* Sn4S2SeTe (space group No. 6): PBE0@PBE calculated band gap 1.42 eV
* MgZnSSe (space group No. 156): PBEsol0 calculated band gap 3.66 eV
* Ca2OsH6 (space group No. 225), (110)-plane biaxial strain: -1%: GGA-PBEsol calculated band gap 2.66 eV
* Hf3Nb3C4 (space group No. 156): rSCAN calculated band gap 0.00 eV
* PbZnTe2 (space group No. 115), with the lattice vectors of HgZnTe2: SCAN calculated band gap 0.00 eV
* PbCdCl4 (space group No. 10): GGA-PBE calculated band gap 3.33 eV
* TiS2, sheet, with the lattice vectors of TiSe2: HSEsol calculated band gap 0.95 eV
* Zn3SSeTe (space group No. 8), ε_[010] = -2.4%, uniaxial: PBEsol+D3(BJ) calculated band gap 0.77 eV